Simulation summary

Q: What does LAK on r²SCAN geometries give for interstitial H (charge 0; as H on metal; nearest metals Zn at 1.8 Å, Zn at 1.9 Å, Zn at 2.2 Å, Zn at 2.6 Å and Zn at 2.8 Å) in amorphous gallium-zinc oxide (1:1 Ga:Zn) (remark: not checked against measurements; a learned potential made the glass; the structure isn't a minimum in HSE06; this form is never the stable one in HSE06)?
A: The standard deviation of the whole ESR pattern from In, Ga and H hyperfine splittings is 12.6 mT, the standard deviation of the whole ESR pattern from In, Ga and H hyperfine splittings (without the nucleus that adds most) is 0.8 mT and the participation ratio of the spin (as a share of a cell of about 160 atoms) is 0.056.

Q: What does r2SCAN give for an O vacancy (charge +1; the missing O was bonded to 4 Zn; nearest metals Zn at 1.8 Å, Zn at 2.1 Å, Zn at 2.7 Å, Zn at 2.8 Å and Ga at 3.5 Å) in a-In–Ga–Zn–O with cation ratio In:Ga:Zn = 1:3:6 (remark: not checked against measurements; a learned potential made the glass; this form is never the stable one in HSE06)?
A: The standard deviation of the whole ESR pattern from In, Ga and H hyperfine splittings is 13.4 mT, the standard deviation of the whole ESR pattern from In, Ga and H hyperfine splittings (without the nucleus that adds most) is 6.0 mT and the participation ratio of the spin (as a share of a cell of about 150 atoms) is 0.052.

Task: estimate the LAK on r²SCAN geometries result for interstitial H (charge 0; as H on metal; nearest metals Zn at 1.7 Å, Ga at 2.0 Å, In at 2.9 Å, In at 3.0 Å and Ga at 3.2 Å) in amorphous In-Ga-Zn oxide (In:Ga:Zn = 2:1:2) (remark: not checked against measurements; a learned potential made the glass; the structure isn't a minimum in HSE06; this form is never the stable one in HSE06).
Answer: standard deviation of the whole ESR pattern from In, Ga and H hyperfine splittings 15.5 mT, standard deviation of the whole ESR pattern from In, Ga and H hyperfine splittings (without the nucleus that adds most) 7.5 mT and participation ratio of the spin (as a share of a cell of about 160 atoms) 0.044

Q: What does HSE06 on r²SCAN geometries give for interstitial H (charge 0; with a neutral H atom or a hole on O) in a-InGaZnO<sub>4</sub> at a low density of 5.24 g/cm³ (remark: not checked against measurements; a learned potential made the glass; such forms are almost never the stable ones; some sites ionize in HSE06)?
A: The standard deviation of the whole ESR pattern from In, Ga and H hyperfine splittings (mean over 7 sites) is 22.0 mT, the standard deviation of the whole ESR pattern from In, Ga and H hyperfine splittings (lowest of 7 sites) is 16.8 mT, the standard deviation of the whole ESR pattern from In, Ga and H hyperfine splittings (highest of 7 sites) is 33.5 mT and the scatter (1σ) of the standard deviation of the whole ESR pattern from In, Ga and H hyperfine splittings (over 7 sites) is 5.3 mT.

Q: What does LAK on r²SCAN geometries give for an O vacancy (charge +1; the missing O was bonded to 3 Ga; nearest metals Ga at 1.6 Å, Ga at 2.0 Å, Ga at 2.1 Å, Zn at 3.1 Å and Ga at 3.1 Å) in amorphous Ga-Zn oxide (Ga:Zn = 5:1) (remark: not checked against measurements; a learned potential made the glass; this form is never the stable one in HSE06)?
A: The standard deviation of the whole ESR pattern from In, Ga and H hyperfine splittings is 134.6 mT, the standard deviation of the whole ESR pattern from In, Ga and H hyperfine splittings (without the nucleus that adds most) is 6.5 mT and the participation ratio of the spin (as a share of a cell of about 170 atoms) is 0.027.

Task: estimate the LAK on r²SCAN geometries result for an O vacancy (charge +1; the missing O was bonded to 3 In; nearest metals In at 1.8 Å, In at 2.3 Å, In at 3.4 Å, In at 3.6 Å and In at 3.7 Å) in amorphous In-Zn oxide (In:Zn = 2:1) (remark: not checked against measurements; a learned potential made the glass; it may ionize in a larger cell; this form is never the stable one in HSE06).
Answer: standard deviation of the whole ESR pattern from In, Ga and H hyperfine splittings 383.0 mT, standard deviation of the whole ESR pattern from In, Ga and H hyperfine splittings (without the nucleus that adds most) 64.0 mT and participation ratio of the spin (as a share of a cell of about 170 atoms) 0.050

Q: What does r2SCAN give for an O vacancy (charge +1; the missing O was bonded to 1 In, 1 Ga and 1 Zn; nearest metals Ga at 1.9 Å, Zn at 2.5 Å, In at 2.6 Å, In at 3.1 Å and Ga at 3.4 Å) in a-In–Ga–Zn–O with cation ratio In:Ga:Zn = 3:2:1 (remark: not checked against measurements; a learned potential made the glass; it may ionize in a larger cell; this form is never the stable one in HSE06)?
A: The standard deviation of the whole ESR pattern from In, Ga and H hyperfine splittings is 103.5 mT, the standard deviation of the whole ESR pattern from In, Ga and H hyperfine splittings (without the nucleus that adds most) is 28.2 mT and the participation ratio of the spin (as a share of a cell of about 170 atoms) is 0.031.

Q: What does LAK on r²SCAN geometries give for an O vacancy holding one H (charge 0; as H on metal; the missing O was bonded to 1 In and 2 Ga; nearest metals Ga at 1.9 Å, In at 2.6 Å, Ga at 2.7 Å, In at 3.0 Å and In at 3.6 Å) in a-In–Ga–Zn–O with cation ratio In:Ga:Zn = 1:2:1 (remark: not checked against measurements; a learned potential made the glass; this form is never the stable one in HSE06)?
A: The standard deviation of the whole ESR pattern from In, Ga and H hyperfine splittings is 797.0 mT, the standard deviation of the whole ESR pattern from In, Ga and H hyperfine splittings (without the nucleus that adds most) is 10.6 mT and the participation ratio of the spin (as a share of a cell of about 170 atoms) is 0.025.

Task: estimate the r2SCAN result for an O vacancy (charge +1; the missing O was bonded to 1 In, 1 Ga and 2 Zn; nearest metals In at 1.8 Å, Zn at 2.4 Å, Zn at 2.4 Å, Ga at 2.7 Å and Zn at 3.4 Å) in a-In–Ga–Zn–O with cation ratio In:Ga:Zn = 1:1:2 (remark: not checked against measurements; a learned potential made the glass; this form is never the stable one in HSE06).
Answer: standard deviation of the whole ESR pattern from In, Ga and H hyperfine splittings 466.7 mT, standard deviation of the whole ESR pattern from In, Ga and H hyperfine splittings (without the nucleus that adds most) 3.0 mT and participation ratio of the spin (as a share of a cell of about 160 atoms) 0.035

Q: What does LAK on r²SCAN geometries give for an O vacancy (charge +1; the missing O was bonded to 3 In; nearest metals In at 1.9 Å, In at 2.2 Å, In at 2.3 Å, Ga at 3.0 Å and Zn at 3.1 Å) in a-In–Ga–Zn–O with cation ratio In:Ga:Zn = 4:2:3 (remark: not checked against measurements; a learned potential made the glass; it may ionize in a larger cell; this form is never the stable one in HSE06)?
A: The standard deviation of the whole ESR pattern from In, Ga and H hyperfine splittings is 234.1 mT, the standard deviation of the whole ESR pattern from In, Ga and H hyperfine splittings (without the nucleus that adds most) is 65.0 mT and the participation ratio of the spin (as a share of a cell of about 170 atoms) is 0.067.

Q: What does HSE06 on r²SCAN geometries give for an O vacancy (charge +1; the missing O was bonded to 4 In; nearest metals In at 1.9 Å, In at 2.2 Å, In at 2.3 Å, In at 2.6 Å and In at 3.6 Å) in a-In<sub>2</sub>O<sub>3</sub> (remark: not checked against measurements; a learned potential made the glass; it may ionize in a larger cell; this form is never the stable one in HSE06)?
A: The standard deviation of the whole ESR pattern from In, Ga and H hyperfine splittings is 243.3 mT, the standard deviation of the whole ESR pattern from In, Ga and H hyperfine splittings (without the nucleus that adds most) is 89.7 mT and the participation ratio of the spin (as a share of a cell of about 180 atoms) is 0.060.

Q: What does HSE06 on r²SCAN geometries give for an O vacancy (charge +1; the missing O was bonded to 1 In and 2 Ga; nearest metals Ga at 1.6 Å, Ga at 1.7 Å, In at 2.6 Å, Ga at 3.3 Å and In at 3.7 Å) in amorphous In-Ga oxide (In:Ga = 1:5) (remark: not checked against measurements; a learned potential made the glass; this form is never the stable one in HSE06)?
A: The standard deviation of the whole ESR pattern from In, Ga and H hyperfine splittings is 80.0 mT, the standard deviation of the whole ESR pattern from In, Ga and H hyperfine splittings (without the nucleus that adds most) is 29.6 mT and the participation ratio of the spin (as a share of a cell of about 180 atoms) is 0.034.

Q: What does HSE06 on r²SCAN geometries give for an O vacancy holding one H (charge 0; as H on metal; the missing O was bonded to 1 In, 1 Ga and 1 Zn; nearest metals Zn at 1.8 Å, Ga at 1.8 Å, In at 2.5 Å, Ga at 3.1 Å and Zn at 3.2 Å) in a-In–Ga–Zn–O with cation ratio In:Ga:Zn = 1:3:2 (remark: not checked against measurements; a learned potential made the glass; this form is never the stable one in HSE06)?
A: The standard deviation of the whole ESR pattern from In, Ga and H hyperfine splittings is 115.4 mT, the standard deviation of the whole ESR pattern from In, Ga and H hyperfine splittings (without the nucleus that adds most) is 12.3 mT and the participation ratio of the spin (as a share of a cell of about 170 atoms) is 0.027.

Q: What does HSE06 on r²SCAN geometries give for an O vacancy (charge +1; the missing O was bonded to 1 In and 2 Ga; nearest metals Ga at 1.7 Å, Ga at 2.2 Å, In at 2.5 Å, Ga at 3.1 Å and Ga at 3.4 Å) in a-In–Ga–Zn–O with cation ratio In:Ga:Zn = 1:4:1 (remark: not checked against measurements; a learned potential made the glass; this form is never the stable one in HSE06)?
A: The standard deviation of the whole ESR pattern from In, Ga and H hyperfine splittings is 103.6 mT, the standard deviation of the whole ESR pattern from In, Ga and H hyperfine splittings (without the nucleus that adds most) is 5.8 mT and the participation ratio of the spin (as a share of a cell of about 170 atoms) is 0.025.

Q: What does r2SCAN give for an O vacancy (charge +1; the missing O was bonded to 2 In and 2 Ga; nearest metals In at 1.8 Å, Ga at 2.0 Å, In at 2.3 Å, Ga at 2.8 Å and Ga at 3.4 Å) in amorphous In-Ga oxide (In:Ga = 2:1) (remark: not checked against measurements; a learned potential made the glass; it may ionize in a larger cell; this form is never the stable one in HSE06)?
A: The standard deviation of the whole ESR pattern from In, Ga and H hyperfine splittings is 294.0 mT, the standard deviation of the whole ESR pattern from In, Ga and H hyperfine splittings (without the nucleus that adds most) is 53.1 mT and the participation ratio of the spin (as a share of a cell of about 180 atoms) is 0.068.

Task: estimate the LAK on r²SCAN geometries result for an O vacancy (charge +1; the missing O was bonded to 4 Ga; nearest metals Ga at 1.9 Å, Ga at 2.3 Å, Ga at 2.3 Å, Ga at 2.4 Å and Ga at 3.2 Å) in amorphous indium-gallium oxide (1:2 In:Ga) (remark: not checked against measurements; a learned potential made the glass; this form is never the stable one in HSE06).
Answer: standard deviation of the whole ESR pattern from In, Ga and H hyperfine splittings 84.4 mT, standard deviation of the whole ESR pattern from In, Ga and H hyperfine splittings (without the nucleus that adds most) 4.7 mT and participation ratio of the spin (as a share of a cell of about 180 atoms) 0.036

Task: estimate the r2SCAN result for an O vacancy (charge +1; the missing O was bonded to 2 In and 1 Ga; nearest metals Ga at 1.7 Å, In at 2.1 Å, In at 2.4 Å, Ga at 3.4 Å and Zn at 3.5 Å) in a-In–Ga–Zn–O with cation ratio In:Ga:Zn = 3:1:2 (remark: not checked against measurements; a learned potential made the glass; this form is never the stable one in HSE06).
Answer: standard deviation of the whole ESR pattern from In, Ga and H hyperfine splittings 114.8 mT, standard deviation of the whole ESR pattern from In, Ga and H hyperfine splittings (without the nucleus that adds most) 72.4 mT and participation ratio of the spin (as a share of a cell of about 170 atoms) 0.047

Q: What does LAK on r²SCAN geometries give for interstitial H (charge 0; as H on metal; nearest metals Zn at 1.6 Å, Zn at 1.7 Å, Ga at 2.6 Å, Zn at 2.7 Å and Zn at 2.9 Å) in amorphous gallium-zinc oxide (1:2 Ga:Zn) (remark: not checked against measurements; a learned potential made the glass; the structure isn't a minimum in HSE06; this form is never the stable one in HSE06)?
A: The standard deviation of the whole ESR pattern from In, Ga and H hyperfine splittings is 5.1 mT, the standard deviation of the whole ESR pattern from In, Ga and H hyperfine splittings (without the nucleus that adds most) is 1.3 mT and the participation ratio of the spin (as a share of a cell of about 160 atoms) is 0.082.

Q: What does HSE06 on r²SCAN geometries give for an O vacancy (charge +1) in a-In–Ga–Zn–O with cation ratio In:Ga:Zn = 3:1:1 (remark: not checked against measurements; a learned potential made the glass; such forms are almost never the stable ones; most sites may ionize in a larger cell; some sites aren't minima in HSE06)?
A: The standard deviation of the whole ESR pattern from In, Ga and H hyperfine splittings (mean over 19 sites) is 259.5 mT, the standard deviation of the whole ESR pattern from In, Ga and H hyperfine splittings (lowest of 19 sites) is 83.7 mT, the standard deviation of the whole ESR pattern from In, Ga and H hyperfine splittings (highest of 19 sites) is 682.1 mT and the scatter (1σ) of the standard deviation of the whole ESR pattern from In, Ga and H hyperfine splittings (over 19 sites) is 138.7 mT.

Q: What does r2SCAN give for an O vacancy holding one H (charge 0; as H on metal; the missing O was bonded to 2 In and 1 Zn; nearest metals In at 2.3 Å, Zn at 2.5 Å, Zn at 2.6 Å, In at 2.7 Å and In at 2.8 Å) in amorphous indium-zinc oxide (1:5 In:Zn) (remark: not checked against measurements; a learned potential made the glass; the structure isn't a minimum in HSE06; this form is never the stable one in HSE06)?
A: The standard deviation of the whole ESR pattern from In, Ga and H hyperfine splittings is 243.2 mT, the standard deviation of the whole ESR pattern from In, Ga and H hyperfine splittings (without the nucleus that adds most) is 9.9 mT and the participation ratio of the spin (as a share of a cell of about 150 atoms) is 0.057.

Q: What does HSE06 on r²SCAN geometries give for an O vacancy (charge +1; the missing O was bonded to 1 Ga and 2 Zn; nearest metals Zn at 1.8 Å, Ga at 1.9 Å, Zn at 2.3 Å, Zn at 3.5 Å and Zn at 3.6 Å) in amorphous In-Ga-Zn oxide (In:Ga:Zn = 1:1:4) (remark: not checked against measurements; a learned potential made the glass; this form is never the stable one in HSE06)?
A: The standard deviation of the whole ESR pattern from In, Ga and H hyperfine splittings is 40.5 mT, the standard deviation of the whole ESR pattern from In, Ga and H hyperfine splittings (without the nucleus that adds most) is 6.6 mT and the participation ratio of the spin (as a share of a cell of about 160 atoms) is 0.046.

Q: What does r2SCAN give for an O vacancy (charge +1; the missing O was bonded to 3 Ga; nearest metals Ga at 1.5 Å, Ga at 2.0 Å, Ga at 2.9 Å, Zn at 3.4 Å and Ga at 3.5 Å) in amorphous gallium-zinc oxide (2:1 Ga:Zn) (remark: not checked against measurements; a learned potential made the glass; this form is never the stable one in HSE06)?
A: The standard deviation of the whole ESR pattern from In, Ga and H hyperfine splittings is 57.1 mT, the standard deviation of the whole ESR pattern from In, Ga and H hyperfine splittings (without the nucleus that adds most) is 37.9 mT and the participation ratio of the spin (as a share of a cell of about 170 atoms) is 0.048.

Task: estimate the LAK on r²SCAN geometries result for an O vacancy (charge +1; the missing O was bonded to 3 In and 1 Ga; nearest metals In at 2.1 Å, In at 2.1 Å, Ga at 2.4 Å, In at 2.6 Å and In at 3.6 Å) in amorphous indium-gallium oxide (3:1 In:Ga) (remark: not checked against measurements; a learned potential made the glass; it may ionize in a larger cell; this form is never the stable one in HSE06).
Answer: standard deviation of the whole ESR pattern from In, Ga and H hyperfine splittings 242.6 mT, standard deviation of the whole ESR pattern from In, Ga and H hyperfine splittings (without the nucleus that adds most) 79.9 mT and participation ratio of the spin (as a share of a cell of about 180 atoms) 0.061

Task: estimate the LAK on r²SCAN geometries result for an O vacancy (charge +1; the missing O was bonded to 1 In and 3 Zn; nearest metals Zn at 2.0 Å, Zn at 2.2 Å, In at 2.4 Å, Zn at 2.8 Å and Zn at 3.4 Å) in amorphous indium-zinc oxide (1:3 In:Zn) (remark: not checked against measurements; a learned potential made the glass; it may ionize in a larger cell; this form is never the stable one in HSE06).
Answer: standard deviation of the whole ESR pattern from In, Ga and H hyperfine splittings 12.9 mT, standard deviation of the whole ESR pattern from In, Ga and H hyperfine splittings (without the nucleus that adds most) 11.0 mT and participation ratio of the spin (as a share of a cell of about 150 atoms) 0.076

Task: estimate the LAK on r²SCAN geometries result for an O vacancy holding one H (charge 0; with one electron trapped on metals) in amorphous indium-zinc oxide (1:2 In:Zn) (remark: not checked against measurements; a learned potential made the glass; such forms are almost never the stable ones; most sites may ionize in a larger cell).
Answer: standard deviation of the whole ESR pattern from In, Ga and H hyperfine splittings (mean over 5 sites) 250.2 mT, standard deviation of the whole ESR pattern from In, Ga and H hyperfine splittings (lowest of 5 sites) 4.9 mT, standard deviation of the whole ESR pattern from In, Ga and H hyperfine splittings (highest of 5 sites) 602.8 mT and scatter (1σ) of the standard deviation of the whole ESR pattern from In, Ga and H hyperfine splittings (over 5 sites) 220.6 mT